First-principles data

Q: What does r²SCAN give for AlN (aluminium nitride) (space group P63mc) (wurtzite-type, sheared along [1-100] on (0001) with the remaining stresses relaxed to zero)?
A: The ε_⊥ (normal to the slip plane) at shear strain γ = 1.4% is 0.0 %, the ε_⊥ (normal to the slip plane) at shear strain γ = 3.5% is 0.1 %, the ε_⊥ (normal to the slip plane) at shear strain γ = 7% is 0.3 %, the ε_⊥ (normal to the slip plane) at shear strain γ = 10.5% is 0.6 %, the ε_⊥ (normal to the slip plane) at shear strain γ = 14% is 0.9 % and the ε_⊥ (normal to the slip plane) at shear strain γ = 17.5% is 1.3 %.

Task: estimate the r²SCAN result for AuAl2 (gold dialuminide) (space group Fm-3m) (fluorite structure, (001)[100] shear, other stress components relaxed) (remark: the structure may change to another form before the highest stress).
Answer: ε_⊥ (normal to the slip plane) at shear strain γ = 26.2% -6.7 % and ε_⊥ (normal to the slip plane) at shear strain γ = 28% -7.0 %

Task: estimate the r²SCAN result for TiN (space group Fm-3m) (under a constant hydrostatic pressure of 8 GPa, in shear on (110) along [1-10], other stresses relaxed, stress and strain counted from the hydrostatic state) (remark: past the first instability in r2SCAN).
Answer: ε_⊥ (normal to the slip plane) at shear strain γ = 14% 2.8 %, ε_⊥ (normal to the slip plane) at shear strain γ = 17.5% 4.5 %, ε_⊥ (normal to the slip plane) at shear strain γ = 21% 6.4 %, ε_⊥ (normal to the slip plane) at shear strain γ = 24.5% 8.5 % and ε_⊥ (normal to the slip plane) at shear strain γ = 28% 10.6 %

Q: What does r²SCAN give for TaN (tantalum(III) nitride) (space group Fm-3m) (under (001)[110] shear, all other stress components relaxed) (remark: in r2SCAN the structure is unstable, or nearly so, even before it's strained)?
A: The ε_⊥ (normal to the slip plane) at shear strain γ = 1.4% is 0.0 %, the ε_⊥ (normal to the slip plane) at shear strain γ = 3.5% is 0.0 %, the ε_⊥ (normal to the slip plane) at shear strain γ = 7% is 0.0 %, the ε_⊥ (normal to the slip plane) at shear strain γ = 10.5% is 0.1 %, the ε_⊥ (normal to the slip plane) at shear strain γ = 14% is 0.2 % and the ε_⊥ (normal to the slip plane) at shear strain γ = 15.8% is 0.2 %.

Q: What does r²SCAN give for Si (elemental silicon) (space group Fd-3m) (under (111)[11-2] shear, all other stress components relaxed)?
A: The ε_⊥ (normal to the slip plane) at shear strain γ = 42% is -2.0 % and the ε_⊥ (normal to the slip plane) at shear strain γ = 45.5% is -2.5 %.

Q: What does r²SCAN give for an ordered alloy with Al on 1 of 4 Ga sites in GaAs (space group F-43m) (neutral Ga3AlAs4 cell of symmetry P-43m, in shear on (111) along [11-2], other stresses relaxed)?
A: The ε_⊥ (normal to the slip plane) at shear strain γ = 1.4% is 0.0 %, the ε_⊥ (normal to the slip plane) at shear strain γ = 3.5% is 0.0 %, the ε_⊥ (normal to the slip plane) at shear strain γ = 7% is 0.1 %, the ε_⊥ (normal to the slip plane) at shear strain γ = 10.5% is 0.1 %, the ε_⊥ (normal to the slip plane) at shear strain γ = 14% is 0.1 % and the ε_⊥ (normal to the slip plane) at shear strain γ = 17.5% is 0.1 %.

Q: What does r²SCAN give for Ge (germanium) (space group Fd-3m) (under (111)[1-10] shear, all other stress components relaxed)?
A: The ε_⊥ (normal to the slip plane) at shear strain γ = 21% is 0.7 %, the ε_⊥ (normal to the slip plane) at shear strain γ = 24.5% is 0.7 %, the ε_⊥ (normal to the slip plane) at shear strain γ = 28% is 0.5 % and the ε_⊥ (normal to the slip plane) at shear strain γ = 31.5% is 0.4 %.

Q: What does r²SCAN give for Si3N4 (space group P63/m) (β-Si3N4-type structure, in shear on (10-10) along [-12-10], other stresses relaxed) (remark: past the peak, where the crystal may have given way)?
A: The ε_⊥ (normal to the slip plane) at shear strain γ = 27.1% is 1.4 %.

Q: What does r²SCAN give for Mo (molybdenum) (space group Im-3m) (under (112)[11-1] shear, all other stress components relaxed)?
A: The ε_⊥ (normal to the slip plane) at shear strain γ = 21% is 5.1 % and the ε_⊥ (normal to the slip plane) at shear strain γ = 24.5% is 5.8 %.

Q: What does r²SCAN give for AlAs (aluminium arsenide) (space group F-43m) (under (111)[1-10] shear, all other stress components relaxed)?
A: The ε_⊥ (normal to the slip plane) at shear strain γ = 1.4% is 0.0 %, the ε_⊥ (normal to the slip plane) at shear strain γ = 3.5% is 0.0 %, the ε_⊥ (normal to the slip plane) at shear strain γ = 7% is 0.0 %, the ε_⊥ (normal to the slip plane) at shear strain γ = 10.5% is 0.1 %, the ε_⊥ (normal to the slip plane) at shear strain γ = 14% is 0.1 % and the ε_⊥ (normal to the slip plane) at shear strain γ = 17.5% is 0.1 %.

Q: What does r²SCAN give for an ordered alloy with Ga substituting for 1 of 16 C atoms in C (carbon) (space group Fd-3m) (neutral C15Ga supercell, space group F-43m, (111)[11-2] shear, all other stress components relaxed)?
A: The ε_⊥ (normal to the slip plane) at shear strain γ = 21% is 1.0 %, the ε_⊥ (normal to the slip plane) at shear strain γ = 22.8% is 1.1 %, the ε_⊥ (normal to the slip plane) at shear strain γ = 23.6% is 1.1 % and the ε_⊥ (normal to the slip plane) at shear strain γ = 24.1% is 0.9 %.

Q: What does r²SCAN give for GaN (space group P63mc) (wurtzite structure, in shear on (11-20) along [0001], other stresses relaxed)?
A: The ε_⊥ (normal to the slip plane) at shear strain γ = 21% is -2.0 %, the ε_⊥ (normal to the slip plane) at shear strain γ = 24.5% is -2.9 %, the ε_⊥ (normal to the slip plane) at shear strain γ = 28% is -3.7 % and the ε_⊥ (normal to the slip plane) at shear strain γ = 31.5% is -4.8 %.

Q: What does r²SCAN give for Al (aluminium) (space group Fm-3m) (sheared along [11-2] on the (111) plane with hydrostatic pressure held at 8 GPa, remaining stresses relaxed, stress and strain referenced to the hydrostatically compressed crystal) (remark: past the first instability in r2SCAN)?
A: The ε_⊥ (normal to the slip plane) at shear strain γ = 17.5% is 2.1 %, the ε_⊥ (normal to the slip plane) at shear strain γ = 21% is 2.7 % and the ε_⊥ (normal to the slip plane) at shear strain γ = 24.5% is 3.2 %.

Q: What does r²SCAN give for InP (space group F-43m) (under a constant hydrostatic tension of 2 GPa, in shear on (111) along [11-2], other stresses relaxed, stress and strain counted from the hydrostatic state)?
A: The ε_⊥ (normal to the slip plane) at shear strain γ = 1.4% is 0.0 %, the ε_⊥ (normal to the slip plane) at shear strain γ = 3.5% is 0.0 %, the ε_⊥ (normal to the slip plane) at shear strain γ = 7% is 0.0 %, the ε_⊥ (normal to the slip plane) at shear strain γ = 10.5% is 0.0 %, the ε_⊥ (normal to the slip plane) at shear strain γ = 14% is 0.0 % and the ε_⊥ (normal to the slip plane) at shear strain γ = 17.5% is -0.1 %.

Q: What does r²SCAN give for BN (boron nitride) (space group F-43m) (under (111)[11-2] shear, all other stress components relaxed)?
A: The ε_⊥ (normal to the slip plane) at shear strain γ = 1.4% is 0.0 %, the ε_⊥ (normal to the slip plane) at shear strain γ = 3.5% is 0.0 %, the ε_⊥ (normal to the slip plane) at shear strain γ = 7% is 0.2 %, the ε_⊥ (normal to the slip plane) at shear strain γ = 10.5% is 0.3 %, the ε_⊥ (normal to the slip plane) at shear strain γ = 14% is 0.5 % and the ε_⊥ (normal to the slip plane) at shear strain γ = 17.5% is 0.8 %.

Q: What does r²SCAN give for Rh (space group Fm-3m) (in shear on (111) along [11-2], other stresses relaxed)?
A: The ε_⊥ (normal to the slip plane) at shear strain γ = 17.5% is 2.3 %.